With DFT-HSE06, we obtain for orthorhombic CaCdHgF6 (space group Imm2, orthorhombic) (remark: doubtful: it includes the strain energy of another functional's geometry) a formation energy of -2.6 eV atom⁻¹. Calculations on monoclinic Cu2InAlO4 (space group P2/m, monoclinic) with DFT-PBEsol yield a formation energy of -1.6 eV atom⁻¹. With r2SCAN+rVV10, we obtain for HfZrTiTeS5 (space group P1) (remark: doubtful: it includes the strain energy of another functional's geometry) a formation energy of -1.6 eV atom⁻¹. With PBEsol+D3(BJ), we obtain for chalcopyrite AgInSe2 (space group I-42d) a formation energy of -0.3 eV atom⁻¹. Measurements on it find a formation enthalpy of -241.8 kJ/mol, or -0.6265 eV/atom. With DFT-r2SCAN, we obtain for SrYAgSeTe2 (space group Cmcm) a formation energy of -1.5 eV atom⁻¹. With DFT-r2SCAN, we obtain for rhombohedral NaLaIn2I6 (space group R3, rhombohedral) a formation energy of -1.3 eV atom⁻¹. With rSCAN, we obtain for K5BrI4 (space group I4/mmm) (remark: doubtful: it includes the strain energy of another functional's geometry) a formation energy of -1.8 eV atom⁻¹. Calculations on Pb2Hg2SeTe3 (space group R-3m) with DFT-PBEsol yield a formation energy of -0.2 eV atom⁻¹. With DFT-HSE06, we obtain for monoclinic NbWSe4 (space group Cm, monoclinic) (remark: doubtful: it includes the strain energy of another functional's geometry) a formation energy of -0.7 eV atom⁻¹. Calculations on tetragonal Zr4Ta4Ag3Au (space group I4mm, tetragonal) with DFT-r2SCAN yield a formation energy of -0.1 eV atom⁻¹. With DFT (LDA), we obtain for monoclinic NaC2O2 (space group C2/m, monoclinic) (remark: doubtful: it includes the strain energy of another functional's geometry) a formation energy of -1.1 eV atom⁻¹. Calculations on monoclinic CsRbK2Cl4 (space group P2/m, monoclinic) with BEEF-vdW yield a formation energy of -2.1 eV atom⁻¹.